DFT results

Compound, Theory, Result
InAs(110)/Te(10-10), r2SCAN+rVV10 with HSE06 band edges, valence band offset (InAs relative to Te) -0.506 eV; conduction band offset (InAs relative to Te) -0.627 eV
P63/mmc BN(0001) on P63mc CdSe(0001)A, r2SCAN+rVV10 with HSE06 band edges, valence band offset (BN relative to CdSe) -0.560 eV; conduction band offset (BN relative to CdSe) 3.50 eV
CdCl2(0001)/TiS2(0001), r2SCAN+rVV10 with HSE06 band edges, valence band offset (CdCl2 relative to TiS2) -2.65 eV; conduction band offset (CdCl2 relative to TiS2) 1.60 eV
LaTaO4(100)/SiGe(110), r2SCAN+rVV10 with HSE06 band edges, valence band offset (LaTaO4 relative to SiGe) -3.85 eV; conduction band offset (LaTaO4 relative to SiGe) 0.139 eV
hexagonal GaN(11-20)/Rb2HgO2(101), r2SCAN+rVV10 with HSE06 band edges, valence band offset (GaN relative to Rb2HgO2) 0.673 eV; conduction band offset (GaN relative to Rb2HgO2) 0.479 eV
KMgF3(100)/LaOF(001), r2SCAN+rVV10 with HSE06 band edges, valence band offset (KMgF3 relative to LaOF) -3.55 eV; conduction band offset (KMgF3 relative to LaOF) -0.147 eV
cubic CdS(110)/ScAlN2(010) [wurtzite (10-10)], r2SCAN+rVV10 with HSE06 band edges, valence band offset (CdS relative to ScAlN2) -0.311 eV; conduction band offset (CdS relative to ScAlN2) -2.41 eV
BaZnF4(010)/CuInSe2(110), r2SCAN+rVV10 with HSE06 band edges, valence band offset (BaZnF4 relative to CuInSe2) -4.39 eV; conduction band offset (BaZnF4 relative to CuInSe2) 2.04 eV
CaCN2(01-12)/Bi2O2Se(101), r2SCAN+rVV10 with HSE06 band edges, valence band offset (CaCN2 relative to Bi2O2Se) -0.562 eV; conduction band offset (CaCN2 relative to Bi2O2Se) 3.34 eV
BaMg2Bi2(10-11)/SrMg2Bi2(10-11), r2SCAN+rVV10 with HSE06 band edges, valence band offset (BaMg2Bi2 relative to SrMg2Bi2) 0.0203 eV; conduction band offset (BaMg2Bi2 relative to SrMg2Bi2) 0.0260 eV
SrF2(110)/AlInAs2(100) [zincblende (110)], r2SCAN+rVV10 with HSE06 band edges, valence band offset (SrF2 relative to AlInAs2) -5.85 eV; conduction band offset (SrF2 relative to AlInAs2) 1.82 eV
"SnSe(100) [Pnma]/BaCu2Se2(101), fit 2", r2SCAN+rVV10 with HSE06 band edges, valence band offset (SnSe relative to BaCu2Se2) -0.423 eV; conduction band offset (SnSe relative to BaCu2Se2) -1.13 eV
CsF(100)/PbS(100), r2SCAN+rVV10 with HSE06 band edges, valence band offset (CsF relative to PbS) -3.99 eV; conduction band offset (CsF relative to PbS) 2.91 eV
Fm-3m NaCl(100) on I4/mmm Rb2HgO2(001), r2SCAN+rVV10 with HSE06 band edges, valence band offset (NaCl relative to Rb2HgO2) -2.73 eV; conduction band offset (NaCl relative to Rb2HgO2) 0.559 eV
R-3c GaF3(01-12) on P2/c InTaO4(010), r2SCAN+rVV10 with HSE06 band edges, valence band offset (GaF3 relative to InTaO4) -2.62 eV; conduction band offset (GaF3 relative to InTaO4) -0.216 eV
P-3m1 SnS2(0001) on P21 Te2O5(10-1), r2SCAN+rVV10 with HSE06 band edges, valence band offset (SnS2 relative to Te2O5) -0.256 eV; conduction band offset (SnS2 relative to Te2O5) -1.31 eV
Pnma SrZnO2(001) on R-3 La4Ti3O12(0001), r2SCAN+rVV10 with HSE06 band edges, valence band offset (SrZnO2 relative to La4Ti3O12) 0.231 eV; conduction band offset (SrZnO2 relative to La4Ti3O12) -0.409 eV
CdBr2(0001) [4H polytype]/BeTe(111)B, r2SCAN+rVV10 with HSE06 band edges, valence band offset (CdBr2 relative to BeTe) -3.57 eV; conduction band offset (CdBr2 relative to BeTe) -2.06 eV
"LiF(100)/KN3(001), fit 2", r2SCAN+rVV10 with HSE06 band edges, valence band offset (LiF relative to KN3) -2.28 eV; conduction band offset (LiF relative to KN3) 4.05 eV
InGaSb2(001) [zincblende (100)]/tetragonal BaTiO3(100), r2SCAN+rVV10 with HSE06 band edges, valence band offset (InGaSb2 relative to BaTiO3) 3.55 eV; conduction band offset (InGaSb2 relative to BaTiO3) 0.376 eV
tetragonal ZrO2(100)/MgSe2(110), r2SCAN+rVV10 with HSE06 band edges, valence band offset (ZrO2 relative to MgSe2) -2.97 eV; conduction band offset (ZrO2 relative to MgSe2) 0.0528 eV
MgI2(0001)/V2O5(001), r2SCAN+rVV10 with HSE06 band edges, valence band offset (MgI2 relative to V2O5) 2.38 eV; conduction band offset (MgI2 relative to V2O5) 3.68 eV
La2O2S(01-11)/LaCuOSe(101), r2SCAN+rVV10 with HSE06 band edges, valence band offset (La2O2S relative to LaCuOSe) -1.41 eV; conduction band offset (La2O2S relative to LaCuOSe) 0.0483 eV
Fm-3m PbS(100) on Fm-3m AgBr(100), r2SCAN+rVV10 with HSE06 band edges, valence band offset (PbS relative to AgBr) 0.723 eV; conduction band offset (PbS relative to AgBr) -0.777 eV
KMgF3(100)/cubic BN(100), r2SCAN+rVV10 with HSE06 band edges, valence band offset (KMgF3 relative to BN) -4.87 eV; conduction band offset (KMgF3 relative to BN) -0.861 eV
MgWO4(110)/ZnP2(001), r2SCAN+rVV10 with HSE06 band edges, valence band offset (MgWO4 relative to ZnP2) -3.80 eV; conduction band offset (MgWO4 relative to ZnP2) -1.11 eV
Bi2Al4O9(001)/Pb2ZrTiO6(110) [perovskite (100)], r2SCAN+rVV10 with HSE06 band edges, valence band offset (Bi2Al4O9 relative to Pb2ZrTiO6) -0.0327 eV
NaN3(01-12)/LuNbO4(010), r2SCAN+rVV10 with HSE06 band edges, valence band offset (NaN3 relative to LuNbO4) 1.39 eV; conduction band offset (NaN3 relative to LuNbO4) 1.43 eV
AlF3(01-12)/tetragonal HfO2(100), r2SCAN+rVV10 with HSE06 band edges, valence band offset (AlF3 relative to HfO2) -7.02 eV; conduction band offset (AlF3 relative to HfO2) -2.58 eV
Rb2HgO2(001)/Y6WO12(11-20), r2SCAN+rVV10 with HSE06 band edges, valence band offset (Rb2HgO2 relative to Y6WO12) -0.249 eV; conduction band offset (Rb2HgO2 relative to Y6WO12) -1.27 eV
BiAlO3(11-20)/PbSe(110), r2SCAN+rVV10 with HSE06 band edges, valence band offset (BiAlO3 relative to PbSe) -2.08 eV; conduction band offset (BiAlO3 relative to PbSe) 1.29 eV
ZnO(11-20)/GaP(100), r2SCAN+rVV10 with HSE06 band edges, valence band offset (ZnO relative to GaP) -1.46 eV; conduction band offset (ZnO relative to GaP) -1.15 eV